Calculated properties

[HSE] LaNiGa3 (space group I4mm, No. 107) (remark: without LO-TO splitting): highest-frequency Γ mode without LO–TO splitting = 235 cm⁻¹
[AFQMC] zinc-blende SiGe: cohesive energy = 4.368 eV/atom